DFT results

compound & case & functional & remark & energy of the transition state relative to the neutral passivated site alone and a hole at the valence edge of 4H-SiC [eV] & energy of the final state relative to the neutral passivated site alone and a hole at the valence edge of 4H-SiC [eV] \\
\hline
near-interface Si dangling bond with two C and one N back-bonds at nitrided SiO2 on 4H-SiC(11-20) & 0.6 Å into the 4H-SiC from interface 2, total charge +1, reaction: Si-H → bare Si + H in a nearby bond & HISS & one path at one site in one model; the bonds that change differ from those named; an end point may not be fully relaxed; the same calculation in HSE06 missed its lab check & 1.93 & 1.60 \\